Relaxed structures from a DFT study of Pt on Y's site in YAl3N4 (Cm)

They can include metastable forms and reference structures, such as a clean host or a free molecule. Learned potentials proposed many of the starting structures, and made any amorphous part.

A periodic cell (Al27N36PtY8, charge -3), relaxed in r2SCAN with forces of up to 0.34 eV/Å left:
72
Lattice="0 -9.8123 0 9.1326 0 5.0285 -8.6343 -4.9061 5.0669" pbc="T T T"
Y 0.004 -3.09 0.013
N 0.127 -4.893 1.244
N 0.187 -1.503 1.355
N 0.312 -8.217 1.512
Al 1.807 -4.905 2.042
Al 1.972 -8.221 2.142
Al 1.843 -1.541 2.077
Al -1.339 -8.285 2.337
Al -1.315 -11.335 2.383
Al -1.309 -4.9 2.413
N 4.784 -8.179 3.445
N -1.2 -6.557 3.386
N 4.693 -4.901 3.449
N -1.219 -3.237 3.39
N -1.221 -9.796 3.52
N 4.677 -1.675 3.453
N 1.251 -4.894 3.923
N -4.679 -13.08 3.996
N 1.29 -11.428 3.984
N -4.674 -9.81 4
N -4.681 -6.521 4.011
N 1.389 -8.172 4.052
Al 0.406 -6.569 4.441
Al 0.376 -3.243 4.442
Al -5.558 -11.449 4.513
Al 0.417 -9.783 4.495
Al -5.559 -8.163 4.497
Al 6.497 -8.231 4.475
Al 6.324 -4.895 4.468
Al 6.321 -1.663 4.465
Al -5.654 -4.903 4.552
Y 9.101 -6.722 5.039
Y -2.703 -6.573 4.995
Y 3.164 -4.892 5.039
Y -2.717 -3.271 5.01
Y 3.199 -11.445 5.071
Y -2.739 -9.811 5.068
Y 3.338 -8.164 5.099
Pt 8.485 -9.455 5.195
N -2.553 -4.93 6.307
N -2.567 -11.461 6.381
N 3.312 -9.823 6.421
N -2.591 -8.171 6.412
N 3.309 -6.493 6.405
N 3.31 -3.278 6.41
N 0.083 -9.804 6.532
N -5.838 -8.168 6.525
N 0.089 -6.56 6.479
N 5.994 -4.893 6.524
N 0.08 -3.268 6.491
N 5.963 -1.634 6.528
N -5.775 -11.431 6.553
N 5.877 -8.141 6.597
N -5.694 -4.905 6.596
Al -0.874 -11.44 7.148
Al -0.846 -4.938 7.114
Al 5.012 -9.804 7.162
Al -0.884 -8.168 7.16
Al 4.998 -6.507 7.171
Al 5.013 -3.27 7.154
Al -4.007 -11.456 7.543
Al 1.832 -9.809 7.533
Al -4.082 -8.177 7.515
Al 1.829 -6.498 7.541
Al -3.943 -4.923 7.544
Al 1.82 -3.32 7.568
N 1.974 -11.447 8.499
N 1.984 -8.168 8.479
N 1.938 -4.917 8.51
N -1.592 -5.045 8.81
N -1.459 -11.381 8.979
N -1.44 -8.188 9.026

A periodic cell (Al27N36PtY8, charge -3), relaxed in r2SCAN with forces of up to 0.32 eV/Å left:
72
Lattice="0 -9.8123 0 9.1326 0 5.0285 -8.6343 -4.9061 5.0669" pbc="T T T"
N 0.139 -4.903 1.211
N 0.165 -8.293 1.307
N 0.164 -1.511 1.305
Al 1.828 -8.259 2.03
Al 1.818 -4.905 2.012
Al 1.828 -1.552 2.027
Al -1.289 -8.228 2.384
Al -1.301 -4.902 2.371
Al -1.288 -1.578 2.385
N -1.187 -6.536 3.366
N 4.693 -4.907 3.434
N -1.184 -3.265 3.368
N -1.23 -9.809 3.478
N 4.68 -8.132 3.462
N 4.68 -1.681 3.463
N 1.297 -8.199 3.929
N 1.305 -4.905 3.9
N 1.294 -1.615 3.929
N -4.535 -13.064 4.025
N -4.64 -9.81 3.959
N 6.905 -9.809 4.043
N -4.534 -6.556 4.025
Al 0.413 -6.555 4.406
Al 0.413 -3.255 4.407
Al -5.5 -11.463 4.483
Al 0.4 -9.812 4.455
Al -5.5 -8.159 4.482
Al 6.298 -8.154 4.52
Al 6.332 -4.905 4.453
Al 6.299 -1.654 4.52
Al -5.445 -4.906 4.594
Y -2.735 -9.816 5.05
Y 3.184 -11.462 5.059
Y 3.186 -8.161 5.059
Y -2.583 -6.532 5.078
Y 3.209 -4.904 5.068
Y -2.585 -3.288 5.078
N -2.576 -11.441 6.407
N 3.369 -9.812 6.376
N -2.577 -8.192 6.407
N 0.093 -6.592 6.397
N 3.36 -6.539 6.412
N -2.498 -4.911 6.448
N 3.356 -3.271 6.415
N 0.096 -3.224 6.401
N -5.819 -11.451 6.498
N 0.113 -9.812 6.523
N -5.817 -8.172 6.498
N 6.011 -8.158 6.542
N 6.014 -4.902 6.494
N 6.012 -1.65 6.54
N -5.693 -4.906 6.58
Al -0.86 -11.448 7.136
Al 5.07 -9.81 7.12
Al -0.861 -8.178 7.135
Al 5.065 -6.536 7.166
Al 5.062 -3.27 7.166
Al -0.784 -4.905 7.29
Al -4.072 -11.449 7.51
Al 1.901 -9.812 7.519
Al -4.071 -8.177 7.51
Al 1.828 -6.492 7.559
Al -3.962 -4.907 7.586
Al 1.826 -3.321 7.564
N 2.043 -11.447 8.462
N 2.043 -8.177 8.46
N 2.273 -4.908 8.471
N -1.448 -11.439 9.007
N -1.449 -8.182 9.007
Pt 0.382 -4.912 9.338
Y 0.516 -11.616 10.056
Y 0.517 -8.003 10.053

A periodic cell (Al27N36PtY8, charge -3), relaxed in r2SCAN with forces of up to 0.27 eV/Å left:
72
Lattice="0 -9.8123 0 9.1326 0 5.0285 -8.6343 -4.9061 5.0669" pbc="T T T"
Y -0.003 -6.759 0.017
Y 0 -3.055 0.018
N 0.137 -4.907 1.216
N 0.272 -8.296 1.445
N 0.264 -1.511 1.432
Al 1.815 -4.907 2.026
Al 1.933 -8.254 2.117
Al 1.924 -1.557 2.111
Al -1.317 -11.321 2.362
Al -1.321 -8.299 2.361
Al -1.291 -4.906 2.398
N -1.186 -6.567 3.374
N 4.717 -4.908 3.441
N -1.189 -3.241 3.371
N -1.213 -9.81 3.539
N 4.753 -8.164 3.452
N 4.742 -1.657 3.451
N 1.265 -4.905 3.908
N -4.669 -13.09 3.995
N 1.353 -11.437 4.016
N -4.669 -9.812 4.001
N 1.362 -8.187 4.021
N -4.671 -6.532 3.996
Al 0.412 -6.571 4.432
Al 0.409 -3.242 4.43
Al -5.55 -11.458 4.503
Al 0.43 -9.811 4.504
Al -5.551 -8.167 4.501
Al 6.449 -8.212 4.475
Al -5.641 -4.907 4.549
Al 6.348 -4.905 4.463
Al 6.431 -1.608 4.476
Y -2.697 -6.566 4.984
Y 3.179 -4.905 5.024
Y -2.695 -3.257 4.986
Y -2.739 -9.816 5.079
Y 3.293 -8.175 5.085
Y 3.282 -1.636 5.084
Pt 8.437 -9.78 5.23
N -2.539 -4.913 6.281
N -2.562 -11.469 6.394
N 3.316 -9.812 6.427
N -2.564 -8.165 6.396
N 3.322 -6.508 6.397
N 3.323 -3.301 6.401
N -5.796 -11.45 6.539
N 0.092 -9.813 6.535
N -5.8 -8.175 6.536
N 0.102 -6.553 6.472
N 6.008 -4.903 6.519
N 0.101 -3.265 6.473
N 5.926 -8.156 6.57
N -5.672 -4.906 6.593
N 5.933 -1.649 6.559
Al -0.829 -4.911 7.078
Al -0.862 -11.454 7.152
Al 5.017 -9.809 7.163
Al -0.863 -8.172 7.153
Al 5.016 -6.52 7.155
Al 5.018 -3.286 7.155
Al -4.025 -11.462 7.531
Al 1.836 -9.813 7.54
Al -4.031 -8.169 7.528
Al 1.842 -6.492 7.545
Al -3.912 -4.91 7.542
Al 1.84 -3.322 7.548
N 1.985 -11.459 8.489
N 1.984 -8.167 8.488
N 1.948 -4.907 8.508
N -1.616 -4.92 8.756
N -1.431 -11.418 8.998
N -1.43 -8.201 9.003

A periodic cell (Al54N72PtY17, charge +1), relaxed in r2SCAN:
144
Lattice="-6.4205 -3.2708 -10.0826 -5.9223 -11.4476 0.0128 -11.8446 6.5415 0.0256" pbc="T T T"
Y -12.324 -8.253 -10.067
Y -12.313 -11.653 -10.025
Y -18.227 0.213 -10.016
N -12.182 -9.935 -8.76
N -18.12 -1.508 -8.757
N -18.088 -8.166 -8.737
N -12.186 -6.579 -8.743
N -18.124 -4.868 -8.744
N -12.21 -3.285 -8.749
N -12.198 -0.01 -8.742
N -12.195 -13.375 -8.62
N -15.432 -9.83 -8.603
N -21.299 -8.174 -8.577
N -9.53 -8.19 -8.623
N -15.443 -6.537 -8.609
N -21.398 -4.953 -8.594
N -9.512 -4.895 -8.625
N -15.464 -3.244 -8.615
N -9.51 -1.659 -8.626
N -15.483 0.057 -8.616
N -18.126 1.936 -8.613
Al -10.485 -9.848 -7.994
Al -16.388 -8.181 -7.994
Al -10.489 -6.559 -7.994
Al -16.416 -4.893 -7.998
Al -10.515 -3.278 -7.993
Al -16.42 -1.59 -7.995
Al -10.491 -0.004 -7.999
Al -22.277 -6.62 -7.912
Al -16.363 1.726 -7.931
Al -13.66 -9.856 -7.64
Al -19.543 -8.172 -7.602
Al -13.674 -6.557 -7.638
Al -19.598 -4.898 -7.624
Al -7.805 -4.815 -7.584
Al -13.69 -3.273 -7.634
Al -7.8 -1.727 -7.583
Al -19.599 -1.595 -7.638
Al -13.682 0.009 -7.63
N -13.514 -11.506 -6.668
N -13.533 -8.211 -6.654
N -7.604 -6.487 -6.69
N -19.478 -3.241 -6.658
N -19.468 -6.531 -6.631
N -13.564 -4.92 -6.644
N -13.572 -1.629 -6.647
N -13.539 1.638 -6.638
N -7.692 -3.271 -6.509
N -11.034 -9.828 -6.121
N -16.961 -8.182 -6.123
N -11.04 -6.547 -6.121
N -16.981 -4.893 -6.13
N -11.088 -3.276 -6.139
N -16.977 -1.611 -6.132
N -5.092 -1.649 -6.098
N -11.04 -0.014 -6.127
N -16.953 1.657 -6.084
Al -11.914 -11.464 -5.607
Al -11.924 -8.19 -5.613
Al -17.847 -6.543 -5.623
Al -11.954 -4.92 -5.617
Al -6.024 -3.264 -5.56
Al -17.861 -3.247 -5.636
Al -11.958 -1.635 -5.618
Al -17.848 0.025 -5.6
Al -11.923 1.627 -5.61
Y -9.1 -0.001 -5.054
Y -9.099 -9.813 -5.029
Y -15.033 -8.172 -5.035
Y -20.921 -6.541 -4.971
Y -9.097 -6.532 -5.047
Y -15.064 -4.908 -5.029
Y -9.216 -3.27 -4.958
Y -15.06 -1.645 -5.021
Y -15.018 1.634 -5
N -8.974 -8.168 -3.691
N -14.938 -6.535 -3.659
N -8.985 -4.93 -3.659
N -14.941 -3.287 -3.654
N -8.985 -1.603 -3.666
N -14.912 -0.016 -3.666
N -8.991 1.639 -3.699
N -8.924 -11.436 -3.642
N -12.237 -8.178 -3.553
N -18.156 -6.562 -3.598
N -6.312 -6.525 -3.583
N -12.249 -4.914 -3.562
N -18.156 -3.24 -3.603
N -12.248 -1.652 -3.565
N -6.297 0.004 -3.567
N -12.239 1.62 -3.572
N -14.885 3.266 -3.648
N -6.298 -3.257 -3.532
Al -19.023 -4.899 -2.976
Al -7.287 1.641 -2.953
Al -7.268 -8.154 -2.947
Al -13.22 -6.537 -2.933
Al -7.276 -4.899 -2.928
Al -13.222 -3.286 -2.934
Al -7.28 -1.627 -2.934
Al -13.203 -0.017 -2.932
Al -13.179 3.251 -2.922
Al -10.449 -8.181 -2.574
Al -16.449 -6.585 -2.6
Al -10.472 -4.926 -2.557
Al -4.522 -3.262 -2.568
Al -16.452 -3.225 -2.597
Al -10.475 -1.627 -2.564
Al -16.396 0.012 -2.555
Al -4.524 0.004 -2.594
Al -10.476 1.626 -2.582
N -10.268 -9.833 -1.579
N -10.34 -6.562 -1.569
N -16.437 -4.906 -1.608
N -4.404 -4.893 -1.592
N -10.348 -3.274 -1.592
N -16.303 -1.624 -1.568
N -4.34 -1.604 -1.585
N -10.346 0.002 -1.589
N -10.379 3.26 -1.592
N -7.795 -8.173 -1.065
N -13.817 -6.517 -1.07
N -7.836 -4.907 -1.062
N -13.816 -3.293 -1.068
N -7.834 -1.628 -1.067
N -13.766 -0.015 -1.061
N -1.685 0.002 -1.125
N -7.843 1.651 -1.082
N -13.712 3.264 -1.041
Al -8.714 -6.55 -0.55
Al -8.727 -3.272 -0.559
Al -2.745 -1.652 -0.552
Al -14.669 -1.636 -0.558
Al -8.73 0.006 -0.563
Al -8.749 3.276 -0.578
Al -8.671 -9.794 -0.545
Al -14.699 -4.904 -0.523
Al -14.633 1.636 -0.542
Y -11.869 -6.538 0.013
Pt -17.696 -4.9 -0.001
Y -11.862 -3.251 0.008
Y -5.891 -1.665 -0.005
Y -11.834 0.08 0.021
Y -5.898 1.625 -0.014

A periodic cell (Al54N72PtY17, charge +3), relaxed in r2SCAN with forces of up to 0.19 eV/Å left:
144
Lattice="-6.4205 -3.2708 -10.0826 -5.9223 -11.4476 0.0128 -11.8446 6.5415 0.0256" pbc="T T T"
Y -12.323 -11.552 -10.026
Pt -24.092 -8.173 -9.971
Y -18.239 0.104 -10.019
N -12.174 -13.334 -8.689
N -12.181 -9.887 -8.744
N -18.092 -8.167 -8.727
N -12.191 -6.563 -8.732
N -18.121 -4.883 -8.718
N -12.209 -3.283 -8.741
N -18.113 -1.563 -8.739
N -12.198 -0.01 -8.738
N -18.099 1.888 -8.683
N -15.44 -9.817 -8.611
N -21.296 -8.175 -8.579
N -9.526 -8.193 -8.621
N -15.44 -6.536 -8.614
N -21.389 -4.934 -8.594
N -9.516 -4.905 -8.631
N -15.456 -3.258 -8.619
N -9.518 -1.645 -8.634
N -15.472 0.029 -8.621
Al -10.479 -9.826 -7.979
Al -16.39 -8.169 -7.986
Al -10.5 -6.572 -7.984
Al -16.405 -4.901 -7.986
Al -10.525 -3.278 -7.99
Al -16.402 -1.626 -7.984
Al -10.501 0.018 -7.993
Al -16.27 1.68 -7.953
Al -22.189 -6.583 -7.924
Al -13.68 -9.823 -7.643
Al -19.522 -8.173 -7.575
Al -13.681 -6.549 -7.628
Al -19.584 -4.893 -7.598
Al -7.852 -4.86 -7.612
Al -13.692 -3.28 -7.627
Al -7.857 -1.682 -7.614
Al -19.608 -1.624 -7.633
Al -13.664 -0.01 -7.612
N -13.517 -11.498 -6.7
N -7.599 -6.494 -6.717
N -13.546 -8.202 -6.639
N -19.492 -6.53 -6.6
N -13.564 -4.917 -6.628
N -7.639 -3.269 -6.629
N -19.481 -3.243 -6.621
N -13.568 -1.643 -6.636
N -13.563 1.63 -6.63
N -5.108 -1.641 -6.169
N -16.973 1.652 -6.166
N -11.031 -9.822 -6.112
N -16.978 -8.18 -6.113
N -11.039 -6.549 -6.116
N -16.973 -4.9 -6.11
N -11.057 -3.28 -6.13
N -16.961 -1.623 -6.121
N -11.049 -0.009 -6.125
Al -11.926 -11.447 -5.627
Al -11.931 -8.185 -5.602
Al -17.851 -6.541 -5.604
Al -11.946 -4.919 -5.606
Al -17.851 -3.256 -5.618
Al -6.014 -3.262 -5.611
Al -11.948 -1.643 -5.61
Al -17.847 0.004 -5.62
Al -11.936 1.626 -5.598
Y -9.094 -6.547 -5.055
Y -9.104 0.01 -5.066
Y -9.104 -9.826 -4.995
Y -15.046 -8.15 -5.02
Y -15.055 -4.908 -5.004
Y -9.15 -3.264 -5.009
Y -15.041 -1.669 -5.001
Y -3.185 -1.613 -4.988
Y -15.046 1.627 -5.008
N -8.97 -8.171 -3.686
N -8.982 -4.919 -3.693
N -8.985 -1.61 -3.699
N -14.917 -0.019 -3.671
N -8.993 1.646 -3.707
N -14.889 3.269 -3.665
N -8.891 -11.443 -3.571
N -18.143 -6.559 -3.556
N -14.951 -6.522 -3.614
N -6.307 -6.527 -3.605
N -12.253 -4.915 -3.558
N -14.954 -3.306 -3.604
N -6.293 -3.255 -3.587
N -18.14 -3.246 -3.562
N -12.259 -1.657 -3.569
N -6.284 0.005 -3.587
N -12.245 1.619 -3.568
N -12.24 -8.176 -3.548
Al -7.274 -4.9 -2.951
Al -7.28 -1.621 -2.959
Al -7.288 1.643 -2.959
Al -7.266 -8.149 -2.948
Al -13.211 -6.533 -2.919
Al -18.99 -4.902 -2.944
Al -13.21 -3.291 -2.917
Al -13.204 -0.021 -2.932
Al -13.185 3.243 -2.926
Al -10.454 -8.171 -2.575
Al -16.451 -6.618 -2.57
Al -10.467 -4.916 -2.578
Al -4.525 -3.261 -2.577
Al -16.455 -3.198 -2.566
Al -10.474 -1.638 -2.586
Al -16.399 0.021 -2.562
Al -4.529 0.007 -2.576
Al -10.477 1.608 -2.591
N -10.268 -9.825 -1.571
N -10.338 -6.55 -1.584
N -4.409 -4.888 -1.603
N -10.344 -3.274 -1.605
N -4.343 -1.609 -1.582
N -10.344 -0.011 -1.602
N -10.38 3.239 -1.571
N -16.434 -4.908 -1.47
N -16.303 -1.61 -1.547
N -7.795 -8.157 -1.064
N -13.809 -6.525 -1.053
N -7.83 -4.9 -1.087
N -7.828 -1.632 -1.094
N -13.765 -0.016 -1.06
N -7.844 1.642 -1.091
N -13.804 -3.291 -1.048
N -1.651 0.003 -1.034
N -13.72 3.253 -1.042
Al -8.721 -6.525 -0.563
Al -8.724 -3.267 -0.577
Al -8.728 -0.005 -0.578
Al -8.738 3.261 -0.573
Al -8.692 -9.757 -0.528
Al -14.638 -4.905 -0.487
Al -2.769 -1.685 -0.534
Al -14.655 -1.632 -0.549
Al -14.644 1.62 -0.544
Y -11.849 -6.54 0.018
Y -5.908 -4.942 0.007
Y -11.837 -3.248 0.016
Y -5.905 -1.656 -0.004
Y -11.824 0.029 0.016
Y -5.909 1.626 -0.011

A periodic cell (Al54N72PtY17, charge -1), relaxed in r2SCAN with forces of up to 0.13 eV/Å left:
144
Lattice="-6.4205 -3.2708 -10.0826 -5.9223 -11.4476 0.0128 -11.8446 6.5415 0.0256" pbc="T T T"
Pt -7.024 -3.276 -9.889
N -12.185 -10.013 -8.8
N -12.206 -6.628 -8.758
N -18.104 -4.848 -8.751
N -18.122 -1.456 -8.791
N -18.062 -8.161 -8.729
N -12.229 -3.295 -8.75
N -12.204 0.005 -8.736
N -12.114 -13.374 -8.627
N -15.434 -9.835 -8.609
N -21.224 -8.18 -8.561
N -9.542 -8.209 -8.633
N -15.438 -6.536 -8.611
N -21.353 -4.958 -8.596
N -9.583 -4.933 -8.609
N -15.466 -3.235 -8.617
N -9.575 -1.64 -8.61
N -15.444 0.05 -8.61
N -18.044 1.916 -8.61
Al -10.493 -9.888 -8.025
Al -16.375 -8.184 -7.986
Al -10.511 -6.582 -8.001
Al -16.409 -4.885 -7.995
Al -10.532 -3.286 -7.994
Al -16.431 -1.564 -8.011
Al -10.501 -0.005 -7.99
Al -16.332 1.745 -7.954
Al -22.247 -6.651 -7.943
Al -13.65 -9.9 -7.66
Al -19.59 -1.577 -7.655
Al -19.522 -8.168 -7.598
Al -13.679 -6.58 -7.641
Al -19.578 -4.892 -7.63
Al -7.777 -4.801 -7.647
Al -13.698 -3.273 -7.628
Al -7.767 -1.761 -7.647
Al -13.678 0.014 -7.622
N -13.522 -11.533 -6.675
N -13.538 -8.242 -6.677
N -7.617 -6.481 -6.695
N -13.565 -4.935 -6.655
N -19.458 -3.229 -6.674
N -19.428 -6.519 -6.633
N -13.564 -1.631 -6.639
N -13.515 1.64 -6.623
N -7.676 -3.281 -6.526
N -11.049 -9.844 -6.15
N -16.951 -8.179 -6.112
N -11.058 -6.565 -6.128
N -16.966 -4.886 -6.127
N -11.092 -3.285 -6.132
N -5.075 -1.662 -6.1
N -16.988 -1.607 -6.146
N -11.041 -0.012 -6.114
N -16.93 1.646 -6.075
Al -11.914 -11.492 -5.628
Al -11.935 -8.21 -5.628
Al -17.831 -6.535 -5.598
Al -11.957 -4.93 -5.617
Al -6.012 -3.276 -5.587
Al -17.858 -3.245 -5.624
Al -11.955 -1.638 -5.607
Al -17.856 0.033 -5.619
Al -11.914 1.63 -5.593
Y -9.109 -9.808 -5.074
Y -9.107 -6.532 -5.065
Y -9.089 -0.019 -5.059
Y -15.02 -8.192 -5.034
Y -20.91 -6.553 -5
Y -15.052 -4.908 -5.018
Y -9.196 -3.276 -4.985
Y -15.075 -1.632 -5.03
Y -15.007 1.636 -5
N -8.966 -11.431 -3.716
N -8.989 -8.174 -3.713
N -14.913 -6.556 -3.69
N -8.991 -4.931 -3.671
N -14.91 -3.263 -3.688
N -8.985 -1.623 -3.668
N -14.903 -0.012 -3.665
N -8.986 1.617 -3.699
N -12.245 -8.191 -3.583
N -18.156 -6.548 -3.582
N -6.32 -6.539 -3.588
N -12.243 -4.917 -3.571
N -18.155 -3.253 -3.594
N -12.233 -1.645 -3.564
N -6.312 -0.01 -3.586
N -12.237 1.627 -3.563
N -14.893 3.268 -3.649
N -6.313 -3.275 -3.55
Al -7.28 -8.175 -2.962
Al -19.067 -4.897 -2.966
Al -7.279 1.623 -2.958
Al -13.217 -6.548 -2.938
Al -7.28 -4.911 -2.942
Al -13.216 -3.278 -2.935
Al -7.274 -1.639 -2.943
Al -13.197 -0.014 -2.93
Al -13.185 3.269 -2.919
Al -10.47 -8.182 -2.597
Al -10.476 -4.927 -2.57
Al -4.544 -3.277 -2.585
Al -10.473 -1.631 -2.566
Al -16.394 -0.012 -2.561
Al -4.524 -0.002 -2.608
Al -10.467 1.639 -2.58
Al -16.394 -6.504 -2.548
Al -16.393 -3.31 -2.547
N -10.344 -9.813 -1.604
N -10.353 -6.561 -1.587
N -16.299 -4.907 -1.591
N -4.419 -4.91 -1.606
N -10.351 -3.281 -1.592
N -16.276 -1.638 -1.58
N -4.415 -1.633 -1.609
N -10.347 0 -1.593
N -10.354 3.267 -1.601
N -1.976 0 -1.217
N -7.84 -8.182 -1.086
N -13.781 -6.542 -1.078
N -7.845 -4.917 -1.073
N -13.778 -3.279 -1.075
N -7.844 -1.637 -1.073
N -13.761 -0.007 -1.065
N -7.845 1.636 -1.088
N -13.754 3.264 -1.048
Al -8.742 -9.805 -0.554
Al -8.725 -6.564 -0.565
Al -8.73 -3.282 -0.565
Al -2.814 -1.65 -0.558
Al -14.652 -1.644 -0.562
Al -8.732 0.001 -0.569
Al -14.644 1.636 -0.556
Al -8.736 3.277 -0.58
Al -14.744 -4.907 -0.549
Y -5.904 -8.485 -0.006
Y -11.865 -6.529 0.017
Y -5.91 -5.036 0.004
Y -11.858 -3.241 0.018
Y -5.912 -1.687 0.007
Y -11.835 0.104 0.019
Y -5.916 1.631 0.001
Y -11.816 3.568 0.014

A periodic cell (Al54N72PtY17, charge -3), relaxed in r2SCAN:
144
Lattice="-6.4205 -3.2708 -10.0826 -5.9223 -11.4476 0.0128 -11.8446 6.5415 0.0256" pbc="T T T"
Y -18.281 -9.778 -10.053
Y -12.328 -4.933 -10.058
Y -12.24 -1.615 -10.058
Y -18.286 -6.498 -10.046
Pt -7.056 -2.967 -9.917
N -12.191 -9.936 -8.774
N -18.122 -1.455 -8.789
N -18.058 -8.142 -8.714
N -12.209 -6.602 -8.741
N -18.081 -4.827 -8.745
N -12.232 -3.277 -8.723
N -12.21 0.042 -8.714
N -18.062 1.808 -8.664
N -12.047 -13.154 -8.563
N -15.437 -9.811 -8.596
N -9.54 -8.19 -8.624
N -15.433 -6.519 -8.595
N -21.3 -4.907 -8.583
N -9.588 -4.921 -8.612
N -15.456 -3.221 -8.598
N -15.422 0.049 -8.597
N -21.23 -8.171 -8.546
N -9.648 -1.612 -8.529
Al -10.499 -9.863 -8.02
Al -16.369 -8.172 -7.973
Al -10.504 -6.557 -7.998
Al -16.396 -4.865 -7.98
Al -10.524 -3.264 -7.973
Al -16.438 -1.54 -8.005
Al -10.507 0.012 -7.959
Al -16.4 1.744 -7.98
Al -22.225 -6.59 -7.933
Al -7.738 -4.785 -7.696
Al -7.754 -1.749 -7.721
Al -13.644 -9.879 -7.635
Al -19.53 -8.159 -7.594
Al -13.674 -6.56 -7.619
Al -19.558 -4.862 -7.624
Al -13.698 -3.249 -7.612
Al -19.582 -1.556 -7.649
Al -13.684 0.03 -7.612
N -13.538 -8.211 -6.652
N -7.635 -6.477 -6.676
N -19.441 -3.211 -6.667
N -13.535 -11.495 -6.641
N -19.409 -6.502 -6.643
N -13.568 -4.911 -6.635
N -7.651 -3.265 -6.553
N -13.558 -1.613 -6.612
N -13.509 1.661 -6.605
N -11.047 -9.826 -6.139
N -16.938 -8.172 -6.1
N -11.072 -6.548 -6.121
N -16.956 -4.875 -6.113
N -11.088 -3.277 -6.099
N -16.986 -1.592 -6.136
N -5.05 -1.644 -6.054
N -11.049 0.011 -6.08
N -16.943 1.665 -6.074
Al -6.024 -6.49 -5.65
Al -11.915 -11.483 -5.616
Al -11.932 -8.199 -5.61
Al -17.822 -6.531 -5.594
Al -11.958 -4.913 -5.598
Al -6.007 -3.252 -5.603
Al -17.858 -3.234 -5.605
Al -11.947 -1.626 -5.585
Al -11.915 1.644 -5.574
Y -9.104 -9.803 -5.08
Y -9.123 -6.515 -5.068
Y -15.01 -8.21 -5.013
Y -20.887 -6.572 -5
Y -15.048 -4.911 -4.995
Y -9.156 -3.264 -5.007
Y -15.081 -1.637 -5.016
Y -9.087 -0.028 -5.04
Y -15.03 1.631 -5.014
N -8.967 -11.44 -3.755
N -8.988 -8.161 -3.734
N -14.891 -6.569 -3.685
N -8.998 -4.913 -3.671
N -14.915 -3.263 -3.668
N -8.972 -1.638 -3.652
N -14.9 -0.01 -3.666
N -8.96 1.604 -3.674
N -12.226 -8.186 -3.564
N -18.146 -6.572 -3.592
N -6.315 -6.527 -3.596
N -12.246 -4.909 -3.556
N -18.162 -3.257 -3.588
N -6.324 -3.28 -3.554
N -6.298 -0.005 -3.565
N -14.901 3.243 -3.647
N -12.23 -1.642 -3.541
N -12.224 1.624 -3.547
Al -7.286 -8.156 -2.966
Al -13.201 -6.553 -2.92
Al -19.083 -4.93 -2.94
Al -7.286 -4.904 -2.943
Al -13.223 -3.276 -2.913
Al -7.252 -1.631 -2.929
Al -13.199 -0.012 -2.924
Al -7.246 1.618 -2.934
Al -13.196 3.255 -2.914
Al -10.425 -8.19 -2.569
Al -10.478 -4.91 -2.564
Al -4.562 -3.292 -2.591
Al -10.458 -1.628 -2.552
Al -16.395 -0.017 -2.557
Al -4.468 -0.01 -2.578
Al -10.448 1.638 -2.565
Al -16.378 -6.523 -2.544
Al -16.414 -3.321 -2.518
N -10.278 -9.816 -1.597
N -10.364 -6.541 -1.585
N -16.284 -4.934 -1.604
N -4.424 -4.925 -1.603
N -10.355 -3.271 -1.571
N -4.464 -1.672 -1.617
N -16.257 -1.639 -1.584
N -10.322 0.005 -1.575
N -10.31 3.258 -1.602
N -2.073 -0.157 -1.294
N -7.863 -8.11 -1.136
N -13.773 -6.538 -1.063
N -7.856 -4.89 -1.072
N -13.782 -3.279 -1.055
N -7.843 -1.63 -1.057
N -13.757 -0.007 -1.064
N -7.787 1.637 -1.055
N -13.771 3.234 -1.058
Al -8.559 -9.882 -0.558
Al -8.731 -6.544 -0.571
Al -8.729 -3.265 -0.552
Al -2.817 -1.676 -0.59
Al -8.711 3.271 -0.557
Al -14.761 -4.91 -0.525
Al -14.655 -1.637 -0.547
Al -8.705 0.018 -0.547
Al -14.648 1.63 -0.548
Y -5.936 -8.426 -0.02
Y -5.921 -5.001 0.008
Y -11.83 0.121 0.021
Y -11.826 3.584 -0.012
